DFT results

## In-Zn-O in the amorphous phase (In:Zn at. ratio 2:1), In atom (neighbours O at 2.17, 2.18, 2.20, 2.24 and 2.27 Å; H at 1.84 Å; nearest metal In at 3.22 Å; 1.84 Å from the defect) at interstitial H (charge -1; as H on metal; nearest metals In at 1.8 Å, In at 2.0 Å, Zn at 2.9 Å, Zn at 3.1 Å and In at 3.4 Å)
LAK ΔSCF on r2SCAN geometries results
remark: not checked against measurements; a learned potential made the glass; usually not the lowest form at this charge; without the cell's charged background, about 0.2 eV higher per unit of positive charge
core-electron binding energy shift ΔCEBE of In 3d from the In mean in the defect-free film: -0.30 eV